Within ωB97X-D3(BJ), the transition state of the gas-phase ligand exchange Cu(P(CH3)3)(acac) + SiH2Cl2 → Cu(P(CH3)3)Cl + SiH2ClOC(CH3)(CHC(CH3)(O)) (singlet path; acac: acetylacetonate) is found to have a breaking copper–oxygen bond distance of 2.02 Å, a Mayer bond order of the scissile copper–oxygen bond of 0.49, a breaking silicon–chlorine bond distance of 2.30 Å, a Mayer bond order of the scissile silicon–chlorine bond of 0.74, an interatomic distance R(Cu-Cl) of the incipient bond of 2.54 Å and a Mayer bond index for the forming Cu-Cl bond of 0.26.
the transition state of the gas-phase ligand exchange Cu(acac)2 + SiH(CH3)3 → CuH(acac) + Si(CH3)3(OC(CH3)(CHC(CH3)(O))) (doublet path; acac: acetylacetonate) was studied in ωB97X-D3(BJ), where its breaking copper–oxygen bond distance equals 1.99 Å, its Mayer bond order of the scissile copper–oxygen bond equals 0.51, its breaking silicon–hydrogen bond distance equals 1.67 Å, its Mayer bond order of the scissile silicon–hydrogen bond equals 0.47, its interatomic distance R(Cu-H) of the incipient bond equals 1.61 Å and its Mayer bond index for the forming Cu-H bond equals 0.47.